First-principles data

zinc-blende boron nitride, under uniaxial strain of +3.6% in the [001] direction, other dimensions fixed / HSE06 hybrid DFT / lowest Γ-point phonon frequency excluding acoustic modes (imaginary reported as negative): 1018 1/cm
TaMoS3Te (space group P3m1) / r2SCAN+D3(BJ) / lowest Γ-point phonon frequency excluding acoustic modes (imaginary reported as negative): 25.62 1/cm
Al5P4As (space group I-4), under 0.5 GPa / DFT (PBEsol) / lowest Γ-point phonon frequency excluding acoustic modes (imaginary reported as negative): 133.1 1/cm / mean κ_lat (T = 300 K): 38.21 W/(m·K) / κph(300 K) perpendicular to the c axis: 38.28 W/(m·K) / c-axis phonon thermal conductivity κph at T = 300 K: 38.07 W/(m·K) / mean κ_lat of the monoisotopic crystal at T = 300 K: 38.21 W/(m·K)
Mg2Cd2SeTe3 (space group Fmm2) / optPBE-vdW / lowest Γ-point phonon frequency excluding acoustic modes (imaginary reported as negative): 41.91 1/cm